Calculated properties

With HISS, we obtain for the (100) surface of RbAgO2 in C2/c (16.3 Å film) a calculated minimum direct band gap of 3.185 eV. With PBEsol, we obtain for the (11-20) surface of FeCo5Pd in R3m (6.3 Å film) a DOS near E_F (about ±0.2 eV) of 1.127 states/eV per atom, a spin polarisation of the electronic states near the Fermi level of -71.84 % and a largest on-site spin moment of 2.947 μ_B. Calculations on a neutral Ca interstitial in Ba4Ca5 in I4/mmm (27-atom cell, Ca-rich) with PET-OMAD-S (machine-learned potential) yield a formation energy of 1.38 eV. Calculations on a GaIrFeHf(110) slab in F-43m (t_film = 4.3 Å) with HSE03 yield a largest on-site spin moment of 2.788 μ_B. Calculations on CdMgSeTe in R3m with r2SCAN yield a Hill shear modulus of 15.41 GPa, a polycrystalline Young's modulus (Hill) of 41.35 GPa, a second-order elastic constant C11 of 69.89 GPa, a second-order elastic constant C12 of 33.69 GPa, a second-order elastic constant C13 of 28.44 GPa and a second-order elastic constant C33 of 71.57 GPa. Calculations on a NiAgRb2F6(110) slab in Fm-3m (t_film = 5.9 Å) with SevenNet-l3i5 (machine-learned potential) yield a surface energy σ of 0.46 J/m². With SevenNet-0 (machine-learned potential), we obtain for RhWV2 in P4/mmm a volume of 14.3 A^3/atom. Calculations on the V_F⁰ defect in AlNaPO4F in C2/c (supercell size: 48 atoms, reference: pure elements) with TM (remark: doubtful: it includes the strain energy of another functional's geometry) yield a formation energy of 6.86 eV. Calculations on TiBa6O8 in Fm-3m with HSEsol yield a calculated band gap E_g of 3.30 eV. With r2SCAN+D3(BJ), we obtain for an ordered Ge0.75Si0.25(110) slab in I-42d (H-capped slab of thickness 15.9 Å) a surface formation energy with respect to the bulk and H2 molecules of 0.417 J/m². Calculations on MgSrGe in Pnma with PBEsol yield a volume of 25.1 A^3/atom. With r2SCAN, we obtain for Zn2PdLaSi in Imm2 a DOS near E_F (about ±0.4 eV) of 0.476 states/eV per atom. Calculations on YH2Cl in P6/mmm with PBEsol yield a Hill shear modulus of 23.27 GPa, a polycrystalline Young's modulus (Hill) of 61.76 GPa, a second-order elastic constant C11 of 120.4 GPa, a second-order elastic constant C12 of 33.84 GPa, a second-order elastic constant C13 of 0.38 GPa and a second-order elastic constant C33 of 235.7 GPa. Calculations on the Au_Mg defect (site 2 of 3) in MoMg3O6 in R3 (with 16.7% gold) with HSE06 (remark: doubtful) yield a calculated largest gap near E_F of 1.386 eV. With SCAN+rVV10, we obtain for Sn2Cu2PdNi3 in Pn-3m (remark: doubtful: it includes the strain energy of another functional's geometry) an alloy formation enthalpy from the Fm-3m parent compounds Ni2CuSn and Pd2CuSn of 38.26 meV atom⁻¹. With r2SCAN+D4, we obtain for In2Te4S in C2/m (remark: doubtful: it includes the strain energy of another functional's geometry) a ΔE_f of -0.22 eV per atom. Calculations on CaPdAuAl2 in Fmm2 with LDA+SOC yield a DOS near E_F (about ±0.4 eV) of 0.480 states/eV per atom. Calculations on Co2NiAl3 in P4/mmm with LDA yield a DOS near E_F (about ±0.4 eV) of 0.557 states/eV per atom. Calculations on Au substituting for Fe (site 1 of 2) in FeNi2 in P-62m (1 in 9) with PBEsol+DMFT yield a highest long-lived on-site d-electron moment in the paramagnetic (PM) phase of 2.445 μ_B and a largest equal-time local magnetic moment of any d shell of 2.700 μ_B. With r2SCAN+rVV10, we obtain for a CuLaCaTe3(001) slab in P21/m (t_film = 9.6 Å) an ionisation energy of 4.67 eV. With PBEsol, we obtain for In substituting for Ga (site 2 of 2) in Ga2Al3BAs6 in Pm (1 in 4) a substitution energy E_sub of 0.44 eV. Calculations on a RhRu4Ti5(101) slab in P4/mmm (t_film = 12.0 Å) with r2SCAN+SOC yield an E_vac − E_F of 3.65 eV. With HSE06, we obtain for Zn2Ni3Ti in P-3m1 a DOS near E_F (about ±0.4 eV) of 0.507 states/eV per atom. With HSE06, we obtain for Mn substituting for Mo in Ta5Mo in P-3m1 (1 in 6) a DOS near E_F (about ±0.4 eV) of 0.842 states/eV per atom.